compound, space group, case, method, remark, result
Si (silicon), -, "(Au_Si + N_Si) complex, charge +1, spin 1/2, about C1 symmetry, nucleus: Si with 3 Si at 2.32 to 2.37 Å and 1 Au at 2.42 Å, 4.07 Å from the atom with the most spin", HSE06, the isotropic part lacks core polarization, isotropic ²⁹Si hyperfine coupling a -53.1 MHz; axial ²⁹Si hyperfine coupling b (A∥ = a + 2b) -21.9 MHz
a free-standing (011) film of 8 cation layers cut from monoclinic (P21/c) ZrO2, -, "at +1.5% biaxial strain, bare", r2SCAN+rVV10, the same calculation in HSE06 missed its lab check; the k-mesh can miss a band edge, "ionisation energy (from the bulk band edge, mean of both faces) 6.17 eV"
the reaction Rh(acac)(CO)2* → Rh(CO)2* + acac* on Rh(111) precovered with 23.5 B per nm², -, "1.57 nm² cell, acac: acetylacetonate", RPBE//rev-vdW-DF2, the layer has a lower arrangement that the search missed; the saddle has no imaginary mode on a rigid slab; the surface itself rearranges; the search may have missed a lower arrangement of the layer, energy of the transition state relative to the gas-phase reactant 0.50 eV
gas-phase reaction Sn(NMe2)4 → Sn(NMe2)3 + NMe2, -, -, a collision-limit estimate on ωB97M-V//PBE0-D3(BJ), not checked against measurements, log10 of an upper bound on the high-pressure rate constant in s⁻¹ (200 °C) -5.7; log10 of an upper bound on the high-pressure rate constant in s⁻¹ (300 °C) -1.1; log10 of an upper bound on the high-pressure rate constant in s⁻¹ (400 °C) 2.1
tetragonal (P42/nmc) Hf0.5Zr0.5O2 with La on 6.25% of the cation sites and compensating vacancies on 1.56% of the O sites, -, "clamped to the polar phase's (111) plane at +1% biaxial strain, in its own lowest orientation, one quasi-random Hf15Zr15La2O63 cell", HSE06 on r2SCAN+rVV10 geometries, "the same calculation in r2SCAN+rVV10 missed its lab check; the tetragonal cell is distorted, and is tetragonal only on average", energy relative to the polar Pca21 film 10.9 meV per formula unit
Mo (molybdenum), "Im-3m, no. 229", "free-standing (110) slab, 0.67 nm thick,, 3-atomic-layer slab, ordered H adsorption on the top side at a coverage of 7.1 × 10¹⁴ atoms/cm², conduction along [1-1-1] at 300 K", r²SCAN, not checked against measurements, ballistic conductance per width 11.5 G₀/nm; ballistic conductance per cross-sectional area 1.33 ×10¹⁵ S/m²; ratio to the bulk's ballistic conductance per area 1.10; ratio to the bulk's conductivity (at the same constant relaxation time) 0.725; ratio to the clean film's ballistic conductance (along the same crystal direction) 0.852
ferroelectric LN, -, "Sb_Li, optimal growth conditions for doping, Sb at 0 eV and Li at -2.59 eV on a chemical-potential scale where the pure elements are 0", r2SCAN with HSE06 band edges, an unsure finite-size correction; not checked against measurements, formation energy with Fermi level at valence band top (charge +4) -11.86 eV; formation energy with Fermi level in mid gap -1.80 eV
"Si0.5Ge0.5(100)-(2×1), with one H on each dimer atom", -, "C atom (in C3H7O; bonded to H, O and 2 C) of reacted acetone (turned into C3H7O (with H from the slab, on Si)), coverage 0.82 per nm²", r2SCAN on r2SCAN+rVV10 geometries, one random arrangement of the alloy; other products may be lower, "Bader charge of C (ground state) 0.50 e; Bader charge of C (with the core hole, counting its charge) -0.60 e; adsorbate's gain of Bader electrons with the core hole (which overstates the charge transfer) 0.17"
gaseous CoI2, -, name: cobalt diiodide, ωB97M-V//ωB97X-D3(BJ), -, Co 3d share of the extra electron's orbital in the relaxed anion 94 %; I 5p share of the extra electron's orbital in the relaxed anion 5 %; root-mean-square radius of the extra electron's orbital in the relaxed anion 1.0 Å
ScCo2Si2, "I4/mmm, no. 139", -, r2SCAN + Boltzmann transport, this method missed its lab check, "electron mean free path at 295 K, as ρλ over the phonon-limited resistivity (along a) 9.50 nm; electron mean free path at 295 K, as ρλ over the phonon-limited resistivity (along c) 11.6 nm; current-weighted electron mean free path at 295 K (along a) 10.8 nm; current-weighted electron mean free path at 295 K (along c) 11.9 nm"
bond scission step MoONCl2* → MoOCl2* + N* on the Mo/N-terminated (001) facet of β-Mo2N, -, -, r2SCAN+rVV10//rev-vdW-DF2, this method puts whole depositions too far uphill, reaction energy (each species adsorbed separately) 0.41 eV
metathesis reaction VOCl3 + Al(CH3)3 → VO(CH3)Cl2 + Al(CH3)2Cl in the gas phase, -, -, CCSD(T)//ωB97X-D3(BJ), "not checked against measurements; its basis overbinds saddles with such heavy atoms, so the barrier is probably too low", "activation enthalpy at 298 K (from separated reactants, singlet path) -24.5 kJ/mol"
solid Ti(C7H7)(C5H5) (C7H7 has SMILES C1=CC=C[CH-]C=C1), -, "molecular crystal, space group Pnma, 4 formula units per primitive cell, hypothetical packing copied from the Zr analogue", r2SCAN-D4//rev-vdW-DF2, "the same calculation in rev-vdW-DF2 missed its lab check on differences between like compounds; melting and decomposition are ignored; this method overstates metal-organics' vapor pressures, on average over tenfold", log10 of the vapor pressure in Pa (25 °C) -0.3; log10 of the vapor pressure in Pa (75 °C) 1.9; log10 of the vapor pressure in Pa (125 °C) 3.4; log10 of the vapor pressure in Pa (175 °C) 4.7; sublimation temperature at a vapor pressure of 1 Torr 356 K
gas-phase dissociative ionization e⁻ + SiMe(NH2) → SiMe⁺ + NH2 + 2 e⁻, -, -, ωB97M-V//ωB97X-D3(BJ), not checked against measurements, thermochemical threshold energy at 0 K 11.37 eV
the gas-phase dissociative electron attachment e⁻ + ReBr3 → ReBr2 + Br⁻, -, -, r2SCAN-D4//ωB97X-D3(BJ), not checked against measurements, thermochemical threshold energy at 0 K -0.38 eV
the reaction Pt(CH3)2(cod)* → Pt(CH3)(cod)* + CH3* on Si-terminated PtSi(011) (axes b < a < c), -, "cod: 1,5-cyclooctadiene", harmonic transition-state theory on rev-vdW-DF2, this method missed its lab check on barriers; it probably has a faster way to split; DFT didn't follow the whole path, "log10 of the forward rate constant in s⁻¹ (200 °C) 8.4; log10 of the forward rate constant in s⁻¹ (300 °C) 9.2; log10 of the forward rate constant in s⁻¹ (400 °C) 9.7; log10 of the backward rate constant in s⁻¹ (300 °C, per site at unit coverages) -3.5; log10 of the reaction probability per collision from the gas (300 °C) 0.0"
CoAl (cobalt aluminide), "Pm-3m, no. 221", "free-standing [110] nanowire (d = 0.93 nm), Al12Co12 per period, 24 atoms in total", PBEsol, -, density of states at the Fermi level 1.02 states/(eV atom)
clean NiAl(110) surface, -, "surface Al atom (bonded to 6 Ni and 4 Al, and to Cl of the adsorbate; level with the adsorbate-free surface's top heavy atom; one of 3 alike) beside reacted PCl3 (split into P (on Al and Ni) and 3 × Cl (on Al and Ni)), θ = 1.08 nm⁻²", r2SCAN ΔSCF on r2SCAN+rVV10 geometries, "its lab check passed, but had no case like this; other products may be lower", core-level Al 2p3/2 binding-energy shift (relative to the substrate's own line) 0.38 eV; initial-state part of the Al 2p3/2 shift (relative to the substrate's own line) 0.57 eV; final-state (screening) part of the Al 2p3/2 shift (relative to the substrate's own line) -0.19 eV
"6.25 cat% Al-doped t-HfO2 (P42/nmc) with charge-compensating vacancies on 1.56% of the oxygen sites and dopants filling, one after another, neighboring cation layers normal to the polar-phase b axis", -, "Hf30Al2O63 periodic cell, no epitaxial constraint, relaxed lattice", r²SCAN, not checked against measurements, shortest edge of the pseudocubic cell 5.053 Å; middle edge of the pseudocubic cell 5.064 Å; longest edge of the pseudocubic cell 5.180 Å
"near-interface Si dangling bond backed by three Si, Al2O3 on Si(001)", -, "0.9 Å into the Si from interface 1, the upper (001) face of Si against Al2O3, total charge 0, reaction: Si• + H2 → Si-H + H", HISS + transition-state theory with a kT/h prefactor, "one path at one site in one model; the bonds that change differ from those named; the released atom ends up bonded, not free; the same calculation in HSE06 missed its lab check", log10 of the zero-point-corrected forward rate per second (at 125 °C) 1.2; log10 of the zero-point-corrected forward rate per second (at 400 °C) 6.2; log10 of the zero-point-corrected reverse rate per second (at 125 °C) -6.5; log10 of the zero-point-corrected reverse rate per second (at 400 °C) 1.6
amorphous InGaZnO_x (In/Ga/Zn molar ratio 1/1/2), -, "O atom (neighbours Ga at 1.84 Å (which has 4 O), Ga at 1.87 Å (5 O), Zn at 2.02 Å (4 O)), melt-quench model no. 4, without defects", LAK ΔSCF on r2SCAN geometries, not checked against measurements; a learned potential made the glass, core-level O 1s binding-energy shift (relative to its element's mean in the defect-free film) 0.03 eV
clean α-Al2O3(0001) surface, -, "ordered monolayer of the phosphonic acid C11H25O3P (R-PO(OH)2 → RPO3H* + H*, R = undecyl, H* on a surface anion), 3.41 × 10¹⁴ molecules/cm², 2 per cell", rev-vdW-DF2, "this kind of calculation missed its lab check; protons moved, so the layer isn't quite the equation's product; includes a rearrangement of the surface", "monolayer thickness (from the uncoated surface's top atom to the molecules', not counting H) 12.3 Å"
gaseous CuCl(NCMe), -, name: (acetonitrile)chlorocopper, ωB97X-D3(BJ), -, Hirshfeld charge on the Cu atom 0.31 e; Hirshfeld charge on the Cl atom -0.47 e; Hirshfeld charge on the acetonitrile ligand 0.17 e
H/Ni(111) with 4.8 H atoms nm⁻² adsorbed on the originally clean surface, -, "reaction H(g) → H(surface), A = 0.62 nm² per surface cell", r2SCAN+rVV10, this method missed its lab check, mean reaction energy (from zero up to this coverage) -2.88 eV
V (single atom) / free-standing pristine 1L 1T-TiS2, -, -, r2SCAN+rVV10, not checked against measurements, barrier to pass through the sheet from where it lands 1.97 eV
amorphous HfO2 surface bearing 6.7 OH groups per nm², -, "bis(ethylcyclopentadienyl)ruthenium adsorbed on a full inhibitor layer of acetylacetone (enol) (bound by Hacac + OH* → C5H7O2* + H2O; 3.3 per nm²), less one molecule per cell,, 1.19 nm² slab cell, gas phase at 10 Pa", transition-state theory on rev-vdW-DF2//r2SCAN+rVV10, not checked against measurements; crowded by its periodic images; one patch of a glass that a learned potential made; with estimated vibrations, "log10 of the equilibrium fractional coverage by the intact molecule, ignoring reactions (250 °C) -8.4"
otherwise H-passivated 4H-SiC(000-1), -, "reaction SiH3CH3(g) → SiH2CH3* + H* (dissociative adsorption) at two neighbouring top atoms (bare C and bare C), lateral cell area of 0.98 nm²", rev-vdW-DF2//r2SCAN+rVV10, not checked against measurements, adsorption energy before reaction (negative if bound) -0.34 eV; reaction energy (from the separated reactants to the product) -4.34 eV
interstitial H near the interface of Al2O3 on Al0.25Ga0.75N(0001), -, "1.4 Å into the amorphous Al2O3 from interface 1, the Ga face, (0001), of Al0.25Ga0.75N against Al2O3, bonded to 1 H at charge +1, bonded to 1 Al + 1 Ga at charge -1", HSE06, one site in one model; the defect moves or rebonds away from this site; its depth differs with its charge; this method missed its lab check, transition level above valence band of Al0.25Ga0.75N (+1/-1) 2.94 eV; transition level below conduction band of Al0.25Ga0.75N (+1/-1) 0.78 eV; transition level above valence band of amorphous Al2O3 (+1/-1) 3.28 eV; transition level below conduction band of amorphous Al2O3 (+1/-1) 2.16 eV
a-Si3N4 with 4.3 NH2/nm² and 4.3 NH/nm², -, "Al atom (bonded to 3 C, and to N of the surface) of intact adsorbed AlMe3, θ = 0.86 nm⁻²", PBEsol ΔSCF on r2SCAN+rVV10 geometries, "its lab check passed, but had no case like this; one small patch, and a learned potential made the glass; the surface is metastable, as it has a lower form; its calibration, in a metal, may not carry over", "core-level Al 2p3/2 binding energy (from the vacuum level of the adsorbate-free surface, calibrated to one measured line) 76.20 eV"
"MFM capacitor at V = 0 (film: Pca21 Hf0.5Zr0.5O2 (001), both electrodes: Mo (110))", -, "8 cation planes thick, ordered alloy, bcc Mo strained to fit the film, abrupt single-domain model, polarization counted from cubic fluorite, with Nb in place of all the outermost cations and 1/2 O added for each outermost cation at its top interface, polarized toward the top interface, at the interface that the polarization points away from", r2SCAN+rVV10, not checked against measurements, areal density of contacts from the film's O to the electrode's Mo 18.9 per nm²; shortest length of contacts from the film's O to the electrode's Mo 2.07 Å; mean length of contacts from the film's O to the electrode's Mo 2.19 Å; areal density of contacts from the film's Zr to the electrode's Mo 13.9 per nm²; shortest length of contacts from the film's Zr to the electrode's Mo 2.94 Å; mean length of contacts from the film's Zr to the electrode's Mo 3.41 Å
clean Ru(0001), -, "reaction SiMe2Cl2 → SiC2H6* + Cl* + Cl* (in which further bonds part too; SiMe2Cl2 = dichlorodimethylsilane), slab cell with a surface area of 1.01 nm²", r2SCAN+rVV10, this method missed its lab check on barriers, activation barrier (from the adsorbed state) 0.49 eV; transition-state energy (relative to the separated reactants) -0.41 eV
a free-standing (101) film of 6 cation layers cut from rutile (P42/mnm) GeO2, -, "2×1 cell, with 2 H2O taken up on each face per 46 Å² cell", LDA on r2SCAN+rVV10 geometries, the same calculation in r2SCAN+rVV10 missed its lab check, "surface energy (mean of both faces, relative to the crystal and free H2O at 0 K) 0.37 J/m²; energy change from the bare film (per H2O taken up, negative if favorable) -2.277 eV"